First-principles data

[r²SCAN on r²SCAN+rVV10 geometries] hydroxylated monoclinic HfO2(-111) surface (2.3 terminal OH/nm², 2.3 bridging OH/nm²), surface O atom (bonded to Hf, and to Sn of the adsorbate; accepting an H bond from O; level with the adsorbate-free surface's top heavy atom) beside the adsorbed product of the step O-Sn(NMe2)3* + H2O → O-Sn(NMe2)2(OH)* + HNMe2 (earlier: Sn(NMe2)4 binds at O-H and loses NMe2 as HNMe2), adsorption density 0.76 nm⁻² (remark: the product may have lower forms): net Bader charge of the oxygen atom in the ground state = -1.27 e, q_Bader(O) with the core hole (hole charge included) = -0.77 e
[r²SCAN] monoclinic ZrO2 (P21/c), Cl on O's site next to Nb on Zr's site, charge -2, on the O site with 3 Zr at 2.05 to 2.16 Å: Bader charge of one O atom 3.4 Å from the defect center = -1.33 e, q_Bader(Zr) for one atom 3.6 Å from the defect center (lower of 2 distinct values at this distance) = 2.27 e, Zr QTAIM charge (single atom, 3.6 Å from the defect centre, higher-valued of 2 site types there) = 2.59 e, Bader charge of one O atom 3.6 Å from the defect center = -1.31 e, Bader charge of one O atom 3.7 Å from the defect center = -1.31 e, Bader charge of one O atom 3.8 Å from the defect center = -1.37 e